Calculated properties

At the SCAN level, monoclinic Al5 P4 Sb1 (space group Cm) shows a theoretical max. energy gap near E_F of 0.224 eV and a theoretical HOMO-LUMO energy gap ΔE_HL of 0.224 eV.
According to DFT-PBEsol, a thin film exposing the (110) face of In1 Ni1 Y2 (slab thickness of about 7 Å, indexed in the ordered cell, In atoms nearest the surface replaced with Mg) has a D(E) averaged from about 0.2 eV below to about 0.2 eV above E_F of 0.904 states/eV per atom.